First-principles data

According to r2SCAN molecular dynamics, the recoil ejection of SO2 from the surface of monolayer of MoS2, then modified (S replaced by 2 O: 2.9 per nm²) (kick along the outward normal to the group SO2 as a whole with ligands that it shared with its neighbours, which has 1 S-O and 1 O-Mo bonds to the surface and whose S lies 0.87 Å below the highest atom, 1.40 nm² cell at 0 K, one trajectory after a recoil of 2.577 eV) (remark: may be off, as the trajectory didn't conserve energy well) has a mag. moment on the SO₂ (atomic spheres, 20.04 fs) of 0.02 μB, a mag. moment on the SO₂ (atomic spheres, 44.04 fs) of 0.01 μB, a mag. moment on the SO₂ (atomic spheres, 80.04 fs) of 0.13 μB, a mag. moment on the SO₂ (atomic spheres, 266.04 fs) of 0.58 μB, a mag. moment on the SO₂ (atomic spheres, 401.03 fs) of 0.00 μB and a mag. moment on the SO₂ (atomic spheres, 452.03 fs) of 0.00 μB.